DFT results

Q: What does RPBE ΔSCF on r2SCAN+rVV10 geometries give for an F atom (bonded to B, and to Ti of the surface; one of 2 alike) of intact adsorbed BF3 on bare TiN(100) (coverage 0.86 per nm²) (remark: its lab check passed, but had no case like this)?
A: The core-level F 1s binding energy (from the Fermi level, calibrated to one measured line) is 686.81 eV.

Q: What does GGA-PBEsol give for the rutile polymorph of TiO$_2$ ((101) film strained 25% of the way to the lattice of RuO2, space group P21/c, the ideal rutile cell's axes, single domain at 0 K and fixed strain) (remark: the same calculation in r2SCAN+rVV10 missed its lab check; functionals disagree over twofold along one direction; its symmetry isn't settled; undoped rutile TiO2 comes out much too soft)?
A: The lowest principal static permittivity is 333, the middle principal static permittivity is 397 and the highest principal static permittivity is 1040.

Q: What does r2SCAN+rVV10 give for monoclinic Hf$_{0.5}$Zr$_{0.5}$O$_2$ of space group P21/c doped with Y (12.5% of cation sites) and Ti (6.25% of cation sites), compensated by vacancies on 3.12% of O sites (zero external stress, random alloy modelled by one Hf$_{13}$Zr$_{13}$Y$_4$Ti$_2$O$_{62}$ SQS) (remark: not checked against measurements)?
A: The energy relative to the polar Pca21 phase is -15.5 meV per formula unit.

Task: estimate the RPBE-D3//r2SCAN+rVV10 result for AlCl3/β-Si3N4(0001) (clean surface) (coverage 0.67 × 10¹⁴ cm⁻², molecular state) (remark: not checked against measurements; the surface is metastable, as it has a lower form; at best metastable, as a reacted form is lower in r2SCAN+rVV10).
Answer: adsorption energy (against half a free Al2Cl6 molecule) -3.06 eV

Task: estimate the PBE0-D3(BJ)//ωB97X-D3(BJ) result for gaseous WClBr3 (name: tribromochlorotungsten) (remark: not checked against measurements).
Answer: vertical ionization energy 8.04 eV, adiabatic ionization energy 7.85 eV, vertical electron affinity 1.71 eV, adiabatic electron affinity 2.23 eV and anion vertical detachment energy 2.79 eV

Q: What does PBEsol on rescaled r2SCAN geometries give for the bound vacancy–hydrogen pair in Ti (titanium) (space group P6$_3$/mmc) (vacancies in thermal equilibrium, H$_2$ partial pressure of 1 bar, neglecting compound formation) (remark: not checked against measurements)?
A: The log10 of the solubility in H atoms per host atom (100 °C) is -21.4, the log10 of the solubility in H atoms per host atom (400 °C) is -13.1 and the log10 of the solubility in H atoms per host atom (800 °C) is -9.2.

Task: estimate the rev-vdW-DF2 result for the reaction Ir(MeCp)(chd)(g) + 63/2 O3(g) → Ir(s) + 12 CO2(g) + 63/2 O2(g) + 15/2 H2O(g) (chd: 1,3-cyclohexadiene) (remark: this method missed its lab check, putting depositions too far uphill).
Answer: electronic reaction energy -107.52 eV, reaction free energy with each gas at 1 bar (200 °C) -119.84 eV, reaction free energy with each gas at 1 bar (300 °C) -122.52 eV and reaction free energy with each gas at 1 bar (400 °C) -125.14 eV

Q: What does DD-PBE0 on HSE06 geometries give for an O monovacancy complexed with an O monovacancy in hafnon (hafnium orthosilicate) (charge +1, spin 1/2, about C2v symmetry, nucleus: O with 1 Si at 1.65 Å and 2 Hf at 2.10 to 2.25 Å, 3.81 Å from the atom with the most spin, mean of 2 alike) (remark: the sign means little, as η is near 1)?
A: The quadrupole coupling eQVzz/h of ¹⁷O is 3.43 MHz.

Q: What does r2SCAN+rVV10 give for bis(ethylbenzene)molybdenum adsorbed on amorphous Al$_2$O$_3$ surface bearing 7.2 OH groups per nm² (surface cell area 2.22 nm²) (remark: one patch of a glass that a learned potential made; the slab has a lower form)?
A: The shortest distance from the molecule's H to the surface's Al is 2.77 Å and the net Bader charge of the adsorbed molecule is 0.02 e.

Task: estimate the r2SCAN ΔSCF result for Zr on Si's site next to a vacancy of O in α-quartz SiO2 (space group P3221) (charge +2, atom: Zr with 6 O at 1.89 to 2.64 Å, part of the defect) (remark: such values missed their lab check, which had only other elements).
Answer: final-state (screening) part of the Zr 3d shift (relative to Zr on Si's site at charge 0) -0.13 eV

Q: What does r2SCAN-D4//ωB97X-D3(BJ) give for the SnI$_2$ + Br⁻ channel of DEA to gaseous SnBrI$_2$ (remark: not checked against measurements)?
A: The thermochemical threshold energy at 0 K is -1.54 eV.

Q: What does r2SCAN+rVV10 give for one He atom in amorphous phase of Si$_4$O$_5$N$_2$ (diffusion bottleneck of a single cell, in an Si7N1O6 ring, centered 1.94 Å from the closest atom of the guest-free glass, closest contact d(He–O) = 2.20 Å) (remark: not checked against measurements; a learned potential made the glass)?
A: The barrier to permeation (highest point of the easiest path through the glass, relative to the free gas) is 0.61 eV, the barrier to diffusion (highest point of the easiest path through the glass, relative to the lowest site) is 0.64 eV and the zero-point correction to the barrier to permeation is 0.06 eV.

Task: estimate the HSE06 at r2SCAN's lattice result for Si on Hf's site next to Ta on Hf's site in monoclinic HfO2 (space group P21/c) (charge +1, C1 symmetry).
Answer: mean distance from Si to 3 O neighbours (for the defect's Si) 1.661 Å

Q: What does transition-state theory on optB88-vdW//r2SCAN+rVV10 (no better than guessing on published processes) give for the initial uptake of bis(ethylbenzene)molybdenum after the inhibitor trimethoxy(propyl)silane (100 Pa; a full layer wherever it stays) on pristine TiN(100) against an amorphous SiO$_2$ surface carrying 4.1 OH groups per nm² (10 Pa precursor partial pressure) (remark: r2SCAN+rVV10 missed its lab check on sticking probabilities; first steps on ideal surfaces, not a film's selectivity; one patch of a glass that a learned potential made; the limits are for a further step that takes 1 s or no time; the slab has a lower form; this approach missed its lab check on selectivity; uptake on SiO2 is rough; uptake on TiN(100) may be too high)?
A: The lower limit of log10 of the uptake rate on TiN(100) over that on SiO2 (150 °C) is -16.8 and the upper limit of log10 of the uptake rate on TiN(100) over that on SiO2 (150 °C) is -13.6.

Q: What does r2SCAN on r2SCAN+rVV10 geometries give for a C atom (bonded to 3 H and N; one of 8 alike) of intact adsorbed Hf(NMe2)4 on bare (0001)-oriented ruthenium surface (at a coverage of 0.99/nm²)?
A: The Bader charge of C (ground state) is 0.31 e, the Bader charge of C (with the core hole, counting its charge) is -0.81 e, the adsorbate's gain of Bader electrons with the core hole (which overstates the charge transfer) is 0.59 and the range of the initial-state C 1s shifts over the like atoms (highest less lowest) is 0.51 eV.

Q: What does ωB97M-V//ωB97X-D3(BJ) give for e + ReOF$_5$ → O + ReF$_5$+ + 2e (dissociative ionization, gas phase) (remark: not checked against measurements)?
A: The thermochemical threshold energy at 0 K is 15.01 eV.